Compound; Symmetry; System; Functional; Remark; Interstitial O–vacancy binding energy without zero-point correction (positive = attractive) [eV]; Trapping energy of interstitial oxygen at the vacancy (positive if trapping is favourable, including r2SCAN zero-point energy) [eV]
AuAl2; Fm-3m; O trapped at a vacancy of Al, O next to 3 Al, one Au atom moved from its own site to a site of Al; PBEsol on rescaled r2SCAN geometries; not checked against measurements; 1.16; 1.16